Calculated properties

| Formula | System | Method | Remark | Nearest surface Al distance from adsorbate Ru [Å] | Nearest surface Al distance from adsorbate Cl [Å] | Longest Ru-Cl bond length in the adsorbate [Å] |
|---|---|---|---|---|---|---|
| RuCl4 on Al-terminated RuAl(100) with a preadsorbed C2H5 density of 4.7 × 10¹⁴ cm⁻² | supercell area of 1.07 nm² | rev-vdW-DF2 | the layer rearranges into a higher form than its reference, and a lower one may exist | 2.74 | 2.24 | 2.38 |